First-principles data

r2SCAN with HSE06's shift predicts that amorphous SiAlOxNy (Si:Al = 60:40, O:N = 78:22) (remark: a learned potential made the glass) has a computed Tauc gap of 5.751 eV and a real part of the refractive index at 633 nm of 1.686.
DFT-r2SCAN predicts that amorphous Al14B11N20Ni55 (remark: a learned potential made the glass) has a resistivity ρ at 300 K (Kubo-Greenwood) of 226 uOhm cm.
r2SCAN+rVV10 predicts that amorphous As23Ge12Sb25Se40 (remark: a learned potential made the glass) has a density of 4.98 g/cm³.
r2SCAN+rVV10 predicts that amorphous Ge35Sb14Se29Te22 (remark: a learned potential made the glass; this method failed its lab check; its conductivities tend to be low) has an Allen–Feldman thermal conductivity κAF at T = 600 K of 0.176 W/mK.
r2SCAN+rVV10 predicts that amorphous Ge33Sb20Se47 (remark: a learned potential made the glass; this method failed its lab check; its conductivities tend to be low) has an Allen–Feldman thermal conductivity κAF at T = 600 K of 0.180 W/mK.
r2SCAN+rVV10 gives amorphous Hf0.64Si0.22Zr0.14O2 (remark: a learned potential made the glass) a density of 7.30 g/cm³.
r2SCAN+rVV10 gives amorphous Si0.55Mg0.45O1.55 (remark: a learned potential made the glass) a specific heat capacity in the harmonic approximation at 500 K of 1.02 J/(g K) and a specific heat capacity in the harmonic approximation at 600 K of 1.07 J/(g K).
r2SCAN+rVV10 predicts that amorphous Si0.62Ca0.23B0.15O1.695 (remark: a learned potential made the glass) has a longitudinal sound velocity of 5.52 km s⁻¹ and a transverse sound velocity of 3.16 km s⁻¹.
r2SCAN+rVV10 gives amorphous Ge47Si13Sb9Te31 (remark: a learned potential made the glass; this method failed its lab check; its conductivities tend to be low) an Allen–Feldman (AF) thermal conductivity at T = 300 K of 0.175 W/mK and a thermal diffusivity at 300 K of 0.128 mm²/s.
DFT-HSE06 gives interstitial chlorine in amorphous O0.6667Zr0.1667Si0.1667 (mean over sites) (remark: this method missed its lab check; a learned potential made the glass; only 3 of 6 sites gave a value; often inside a band) an ε_vert(0→+1) − E_VBM of -0.44 eV and an energy separation from the vertical 0 → +1 level up to the conduction band edge of 6.08 eV.
DFT-HSE06 gives a tantalum-for-hafnium substitution in amorphous O0.4545Hf0.1818Si0.1818N0.1818 (remark: this method failed its lab check in oxides; a learned potential made the glass) a standard deviation of the (+1/0) charge transition level above the VBM across sites of 0.33 eV, a standard deviation of the (0/-1) charge transition level above the VBM across sites of 0.31 eV and a standard deviation of the (+1/-1) charge transition level above the VBM across sites of 0.26 eV.
r2SCAN+rVV10 gives amorphous Al68Si32 oxynitride with 31% N (remark: a learned potential made the glass) a glass-limit thermal conductivity at 300 K from Cahill's formula of 1.5 W/mK, a high-temperature minimum thermal conductivity (Cahill model) of 2.0 W/mK, a longitudinal sound velocity of 8.47 km s⁻¹ and a transverse sound velocity of 4.72 km s⁻¹.
r2SCAN+rVV10 gives amorphous SiAlZrOxNy (Si:Al:Zr = 79:12:9, O:N = 34:66) (remark: a learned potential made the glass; this method failed its lab check; its conductivities tend to be low) an Allen–Feldman thermal conductivity κAF at T = 100 K of 0.443 W/mK, an Allen–Feldman thermal conductivity κAF at T = 150 K of 0.700 W/mK, an Allen–Feldman thermal conductivity κAF at T = 200 K of 0.897 W/mK, an Allen–Feldman thermal conductivity κAF at T = 250 K of 1.05 W/mK, an Allen–Feldman thermal conductivity κAF at T = 400 K of 1.31 W/mK and an Allen–Feldman thermal conductivity κAF at T = 500 K of 1.40 W/mK.
r2SCAN+rVV10 gives amorphous SiBaBLaOxNy (Si:Ba:B:La = 84:6:5:5, O:N = 78:22) (remark: a learned potential made the glass) a mean Born charge of B of 2.26 e, a mean Born charge of Ba of 2.64 e, a mean Born charge of La of 3.78 e, a mean Born charge of N of -2.08 e, a mean Born charge of O of -1.78 e and a mean Born charge of Si of 3.19 e.
r2SCAN+rVV10 predicts that amorphous H12O10Si78 (density 2.380 g/cm³) (remark: a learned potential made the glass; this method failed its lab check; its conductivities tend to be low) has an Allen–Feldman thermal conductivity κAF at T = 100 K of 0.393 W/mK, an Allen–Feldman thermal conductivity κAF at T = 150 K of 0.509 W/mK, an Allen–Feldman thermal conductivity κAF at T = 200 K of 0.577 W/mK, an Allen–Feldman thermal conductivity κAF at T = 250 K of 0.618 W/mK, an Allen–Feldman thermal conductivity κAF at T = 400 K of 0.674 W/mK and an Allen–Feldman thermal conductivity κAF at T = 500 K of 0.689 W/mK.
r2SCAN+rVV10 predicts that amorphous Zr50Hf30La20 oxynitride with 15% N (remark: a learned potential made the glass) has a specific heat capacity in the harmonic approximation at 500 K of 0.403 J/(g K) and a specific heat capacity in the harmonic approximation at 600 K of 0.415 J/(g K).